{"formula": "F-43m InP(110) on I-42d AgInSe2(110)", "xc": "r2SCAN+rVV10", "work of separation [J/m²]": 1.26, "shortest distance across [Å]": 2.41, "interface dipole [eV]": -0.27}
{"formula": "zircon-type HfSiO4(110) with a cubic BN(110) overlayer", "xc": "r2SCAN+rVV10", "work of separation [J/m²]": 1.21, "shortest distance across [Å]": 1.52, "interface dipole [eV]": 1.47}
{"formula": "orthorhombic Rb2P3(001) with a tetragonal SnO2(110) overlayer", "xc": "r2SCAN+rVV10", "work of separation [J/m²]": 0.75, "shortest distance across [Å]": 2.74, "interface dipole [eV]": 4.38}
{"formula": "hexagonal InGaO3(11-20) with an orthorhombic FeSe2(101) overlayer", "xc": "r2SCAN+rVV10", "work of separation [J/m²]": 0.82, "shortest distance across [Å]": 2.33, "interface dipole [eV]": -0.18}
{"formula": "tetragonal MgF2(101) with a Cu3Au-type NbIr3(111) overlayer", "xc": "r2SCAN+rVV10", "remark": "this method failed a lab check: work of separation", "work of separation [J/m²]": 1.09}
{"formula": "orthorhombic Sb2Se3(100) with a cubic Ir(100) overlayer", "xc": "r2SCAN+rVV10", "remark": "this method failed a lab check: work of separation", "work of separation [J/m²]": 2.69}
{"formula": "scheelite-type CaWO4(112) with a rhombohedral BiI3(0001) overlayer", "xc": "r2SCAN+rVV10", "work of separation [J/m²]": 0.24, "shortest distance across [Å]": 3.08, "interface dipole [eV]": -0.38}
{"formula": "B1 MgO(100) with a cubic PbTe(100) overlayer", "xc": "r2SCAN+rVV10", "work of separation [J/m²]": 0.41, "shortest distance across [Å]": 3.22, "interface dipole [eV]": 0.45}
{"formula": "Sb(0001) on CoSi(110) (FeSi structure)", "xc": "r2SCAN+rVV10", "work of separation [J/m²]": 0.79, "work of adhesion (at most twice the metal's surface energy) [J/m²]": 0.60, "contact angle [degrees]": 0, "spacing [Å]": 1.87}
{"formula": "rhombohedral InGaZnO4(11-20) with a cubic TaC(100) overlayer", "xc": "r2SCAN+rVV10", "remark": "this method failed a lab check: work of separation", "work of separation [J/m²]": 1.81}
{"formula": "NaCl-type GdSb(100) with a face-centered cubic Au(100) overlayer", "xc": "r2SCAN+rVV10", "work of separation [J/m²]": 1.82, "shortest distance across [Å]": 2.64, "contact potential [eV]": 1.03}
{"formula": "orthorhombic CoAsS(010) with a monoclinic CuAl(001) overlayer", "xc": "r2SCAN+rVV10", "remark": "this method failed a lab check: work of separation", "work of separation [J/m²]": 1.71}
{"formula": "Ni(111)–rutile-type GeO2(110) interface", "xc": "r2SCAN+rVV10", "remark": "this method failed a lab check: a work of adhesion's change between two substrates", "work of separation [J/m²]": 1.58, "work of adhesion (at most twice the metal's surface energy) [J/m²]": 1.58, "contact angle [degrees]": 111}
{"formula": "Pd(001)–CdF2(111) interface", "xc": "r2SCAN+rVV10", "remark": "this method failed a lab check: a work of adhesion's change between two substrates", "work of separation [J/m²]": 0.88, "work of adhesion (at most twice the metal's surface energy) [J/m²]": 0.88, "contact angle [degrees]": 126}
{"formula": "Ni(111)–MgAl2O4(001) interface", "xc": "r2SCAN+rVV10", "remark": "this method failed a lab check: a work of adhesion's change between two substrates", "work of separation [J/m²]": 1.03, "work of adhesion (at most twice the metal's surface energy) [J/m²]": 1.03, "contact angle [degrees]": 126}
{"formula": "cubic TiRu(100) with an orthorhombic PtSi(100) overlayer", "xc": "r2SCAN+rVV10", "work of separation [J/m²]": 4.42, "shortest distance across [Å]": 2.33, "contact potential [eV]": 0.96}